First-principles data

With PBE+U, we obtain for MnZr2O5 (space group Cmcm) a largest spin moment on one atom of 4.620 μB.
Calculations on rhombohedral ordered ZnS0.5Se0.5 (space group R3m) with TASK yield a computed band gap of 3.1 eV.